{"compound": "ScHfIr2BiTe", "space_group": "#82", "method": "r2SCAN, with independent particles", "extinction coefficient k of the film at 365 nm": 2.23, "film refractive index at 365 nm": 3.68}
{"compound": "BeGaAsTe", "space_group": "#160", "method": "r2SCAN+rVV10", "volume per atom [Å³/atom]": 22.5}
{"compound": "Ag6Zn2Si", "space_group": "P-62m", "method": "DFT-r2SCAN", "E_form [eV/atom]": 0.04}
{"compound": "CuSc6N4(112) surface", "space_group": "#139", "method": "DFT-r2SCAN", "specific surface energy [J m-2]": 1.38}